First-principles data

PBE+U gives SrFeInF7 (space group C2/c) a cell volume per atom of 14.1 A^3/atom.